Simulation summary

compound; space group; system; functional; remark; result
VO; F4̄3m, No. 216; -; N12; not the ground state; "average DOS within approximately ±0.4 eV of the Fermi level 0.992 states/eV per atom; spin polarisation of the electronic states near the Fermi level 55.46 %; maximum spin magnetic moment on a single atom 1.643 μB"
δ-MoN; P6₃mc, No. 186; 20 GPa; LDA (VWN); -; average DOS within approximately ±0.4 eV of the Fermi level 0.386 states/eV per atom
Ba₃CaTi₄O₁₀; I4/mmm, No. 139; -; PBEsol; -; "average DOS within approximately ±0.4 eV of the Fermi level 0.365 states/eV per atom; spin polarisation of the electronic states near the Fermi level 2.00 %; Hill-averaged shear modulus GH 66.35 GPa; Young's modulus (Voigt–Reuss–Hill average) 170.8 GPa; second-order elastic constant C11 303.1 GPa; second-order elastic constant C12 107.2 GPa"
Mo₂RuNiSi₂; Ima2, No. 46; -; PBEsol; -; "average DOS within approximately ±0.4 eV of the Fermi level 0.896 states/eV per atom; ΔE vs. R3m order -8.971 meV per atom"
AgWP₂S₆; P2/c, No. 13; -; TASK; -; average DOS within approximately ±0.4 eV of the Fermi level 0.131 states/eV per atom
MoGe₃S₄Se₄; P3m1, No. 156; -; SCAN+rVV10; -; average DOS within approximately ±0.4 eV of the Fermi level 0.310 states/eV per atom
NbW₃SSe₇; P3m1, No. 156; 4.5 GPa; GFN1-xTB (tight binding); -; average DOS within approximately ±0.4 eV of the Fermi level 0.341 states/eV per atom
TiCoNiAl; P4₂22, No. 93; -; HSE06; -; average DOS within approximately ±0.4 eV of the Fermi level 0.535 states/eV per atom